InAgLaMg (space group F-43m) | HSE03+SOC | density of states N(E) averaged over approximately EF ± 0.2 eV: 0.381 states/eV per atom | average Fermi velocity: 7.149 10⁵ m/s
Al2Ni3PdHf2 (space group P-4m2), neutral Ni-on-Hf antisite defect, 32-site supercell | r²SCAN+rVV10 | density of states N(E) averaged over approximately EF ± 0.4 eV: 0.601 states/eV per atom